DFT results

HSE06 hybrid DFT predicts that Li4 S4 Ti1 in P42/nmc, tetragonal has a calculated band gap of 3.96 eV.
HSE06 hybrid DFT predicts that LiBeN in F-43m has a calculated band gap of 3.96 eV.
DFT (PBE) predicts that Ca1 Cs2 O2 in Ibam, orthorhombic has a calculated band gap of 2.24 eV.
HSE06 hybrid DFT predicts that Rb2SiF6 in Fm-3m has a calculated band gap of 9.57 eV.
HSE06 hybrid DFT predicts that Ga2 Se2 Sn1 Te1 in P3m1, trigonal has a calculated band gap of 1.12 eV.
HSE06 hybrid DFT predicts that H1 Hf1 N1 O1 in I4/m, tetragonal has a calculated band gap of 4.21 eV.
HSE06 hybrid DFT gives K2NaScCl6 in Fm-3m a calculated band gap of 5.53 eV.
HSE06 hybrid DFT predicts that Ag1 Au2 Bi2 K3 in Pm, monoclinic has a calculated band gap of 0.61 eV.